We ran r2SCAN on the (010) facet of ordered ZnS₀.₄Se₀.₂Te₀.₄ (No. 8) (thickness t = 8.1 Å) and found that its ionization potential is 5.86 eV.

We ran PBEsol on the (100) surface of HfWO4 (P4/nmm) (3.5 Å film) (remark: doubtful: the cells may differ in a second way, such as a distortion that only some of them made, so their differences needn't come from the stated change) and found that its ionization potential is 3.77 eV.

We ran r2SCAN+rVV10 on the (001) facet of CaCO₃ (No. 2) (thickness t = 12.5 Å) and found that its ionization potential is 6.30 eV.

When the (112̄0) facet of TlO₃Cl (No. 160) (thickness t = 6.0 Å) is calculated with GAM, the ionization potential is 6.62 eV.

When the (110) surface of FrCuAs (C2/m) (11.9 Å film) is calculated with HSE06, the ionization potential is 4.00 eV.

We ran r2SCAN on a neutral Mn-on-Mg antisite in a sheet of Mg2MnCl6 (27-atom cell) and found that its ionization potential is 6.95 eV.

When the (112̄0) facet of ordered Rb₀.₅Na₀.₅HgBr₃ (No. 148) (thickness t = 10.7 Å) is calculated with LDA, the ionization potential is 6.83 eV.

We ran HSEsol on the (010) facet of Be₂CdSe₃ (No. 43) (thickness t = 11.6 Å) and found that its ionization potential is 6.27 eV.

We ran r2SCAN+D3(BJ) on a 2D form of As₂Se₃ (No. 164) (1L) and found that its ionization potential is 5.44 eV.

When the (010) facet of Ga₂SeTe₂ (No. 9) (thickness t = 10.5 Å) is calculated with HISS, the ionization potential is 5.85 eV.

We ran PBEsol+D3 on a sheet of Al2B4N5P (R3) (2 layers) (remark: doubtful) and found that its ionization potential is 5.39 eV.

We ran HSE06 on the (100) facet of MgCd₂S₂Se (No. 44) (thickness t = 4.1 Å) and found that its ionization potential is 6.65 eV.

We ran TASK on the (010) facet of Ga₃PAs₂ (No. 9) (thickness t = 11.8 Å) and found that its ionization potential is 5.28 eV.

When the (010) surface of HgSnS (P21/m) (11.9 Å film) is calculated with PBEsol+D3(BJ), the ionization potential is 4.24 eV.

When the (100) facet of InGaNSb (No. 31) (thickness t = 5.7 Å) is calculated with PBEsol, the ionization potential is 4.99 eV.

We ran LDA on the (110) surface of Cd2SeTe (I-42d) (8.9 Å film) and found that its ionization potential is 5.68 eV.

We ran PBEsol on the (010) facet of CaScAuTe₃ (No. 11) (thickness t = 10.3 Å) and found that its ionization potential is 4.51 eV.

We ran r2SCAN on a (112̄0) slab of ordered Cs₀.₈K₀.₂H (thickness ≈ 9 Å, indices referred to the ordered cell, Li substituted for the outermost Cs) and found that its ionization potential is 4.14 eV.

When the (010) facet of ordered Cd₀.₈Hg₀.₂S₀.₆Se₀.₄ (No. 160) (thickness t = 4.2 Å) is calculated with HSE06, the ionization potential is 6.36 eV.

When the (110) facet of chalcopyrite AgInSe₂ (thickness t = 8.6 Å) is calculated with r2SCAN, the ionization potential is 5.89 eV.

When the (0001) facet of Lu₂O₃ (No. 167) (thickness t = 9.8 Å) is calculated with r2SCAN+D3(BJ), the ionization potential is 3.39 eV.

We ran r2SCAN+D3(BJ)-ATM on the (112̄0) facet of ordered In₀.₇₅Ga₀.₂₅P₀.₅Sb₀.₅ (No. 160) (thickness t = 10.8 Å) and found that its ionization potential is 5.01 eV.

When the (110) facet of m-ZrO₂ (thickness t = 10.9 Å) is calculated with r2SCAN, the ionization potential is 6.11 eV.

When the (112̄0) facet of LaIrCoO₆ (No. 149) (thickness t = 5.0 Å) is calculated with HSE06 (remark: doubtful), the ionization potential is 7.37 eV.